Simulation summary

Calculations on a surface Ir atom (bonded to 9 Ir, and to Hf of the adsorbate; level with the adsorbate-free surface's top heavy atom; one of 3 alike) beside reacted HfI4 (split into HfI3 (on Ir) and I (on Ir)) on bare Ir(111) surface (adsorbate coverage of 0.98 per nm²) with RPBE ΔSCF on r2SCAN+rVV10 geometries (remark: its lab check passed, but had no case like this; other products may be lower) yield an Ir 4f7/2 core-level binding energy (CLBE, Fermi-level reference, aligned to one measured peak) of 60.34 eV and an Ir 4f7/2 chemical shift referenced to the substrate's own Ir 4f7/2 line of -0.47 eV.